{"compound": "Y₄Be₄(BO₄)[B₃O₈(OH)₂](OH)₆", "space_group": "P1", "method": "r2SCAN+rVV10", "magnetic moment [μB/atom]": 0.00}
{"compound": "Sc₂GaN₃", "space_group": "P3m1", "method": "r²SCAN", "remark": "the magnetic order is undecided", "magnetic moment [μB/atom]": 0.01}
{"compound": "trigonal Cs₃Sb₂Br₉", "space_group": "P-3m1", "method": "HSE06", "magnetic moment [μB/atom]": 0.00}
{"compound": "MgNiAl₂O₆", "space_group": "R-3", "method": "r²SCAN", "density [g/cm³]": 4.38, "energy above competing phases [meV/atom]": 93, "cohesive energy [eV/atom]": 5.51}
{"compound": "CuIn₂Ge₂N₅", "space_group": "Cc", "method": "r²SCAN", "magnetic moment [μB/atom]": 0.00}
{"compound": "AlC", "space_group": "R-3m", "method": "r2SCAN+rVV10", "formation energy [eV/atom]": 0.32}
{"compound": "Ti₂SnO₆", "space_group": "Pbcn", "method": "r2SCAN+rVV10", "density [g/cm³]": 5.36, "energy above competing phases [meV/atom]": 18, "cohesive energy [eV/atom]": 6.26}
{"compound": "Bi₂Sb₂S₃", "space_group": "R-3m", "method": "r2SCAN+D4", "magnetic moment [μB/atom]": 0.00}
{"compound": "WS₄", "space_group": "P1", "method": "r2SCAN+rVV10", "magnetic moment [μB/atom]": 0.00}
{"compound": "ZnAl₂SiO₆", "space_group": "P2/c", "method": "r²SCAN", "magnetic moment [μB/atom]": 0.00}
{"compound": "MgPdF₅", "space_group": "Cm", "method": "r²SCAN", "magnetic moment [μB/atom]": 0.00}
{"compound": "Na₆Mn₂GaO₃F₇", "space_group": "P3m1", "method": "r2SCAN+U", "largest atomic moment [μB]": 4.00, "magnetisation [T]": 0.00, "lead of parallel spins over the best other order [meV per magnetic atom]": -93}
{"compound": "Ag₂CuSbO₄", "space_group": "P1", "method": "r2SCAN+rVV10", "volume [Å³/atom]": 13.1}
{"compound": "AuSbF₂", "space_group": "I4/mcm", "method": "r2SCAN+rVV10", "magnetic moment [μB/atom]": 0.00}
{"compound": "CuSeS₃", "space_group": "P-1", "method": "r2SCAN+rVV10", "magnetic moment [μB/atom]": 0.00}
{"compound": "Cu4AgZn4Ga", "space_group": "P4/m", "method": "a learned potential, at 300 K with vibrations, on a structure that the potential relaxed and DFT didn't", "volume at 300 K with vibrations by a learned potential [Å³ per atom]": 13.59}
{"compound": "Co₅Si₁₀Bi₂", "space_group": "P-3m1", "system": "treated as non-magnetic", "method": "r2SCAN+rVV10", "volume [Å³/atom]": 15.2}
{"compound": "Y2RuO6", "space_group": "P-3m1", "method": "r²SCAN", "formation energy [eV/atom]": -2.46}
{"compound": "Hf₄Ta₂C₃N₂(01-18) slab", "space_group": "R-3m", "method": "r²SCAN", "surface energy [J/m2]": 2.41}
{"compound": "Co2Si-type Pd₂Sn", "method": "r²SCAN", "shear modulus [GPa]": 22, "Young's modulus [GPa]": 63}
{"compound": "NiAuO₂(NO₃)", "space_group": "P2₁/c", "method": "r2SCAN+rVV10", "density [g/cm³]": 6.52, "energy above competing phases [meV/atom]": 152, "cohesive energy [eV/atom]": 3.86}
{"compound": "Tl₂Re₃Cl₁₈", "space_group": "P1", "method": "r2SCAN+rVV10", "magnetic moment [μB/atom]": 0.00}
{"compound": "SrIr₂O₅", "space_group": "Cmcm", "method": "r²SCAN", "density [g/cm³]": 8.95, "energy above competing phases [meV/atom]": 110, "cohesive energy [eV/atom]": 5.18}
{"compound": "w-BN(10-10) slab", "method": "r²SCAN", "surface energy [J/m2]": 2.16}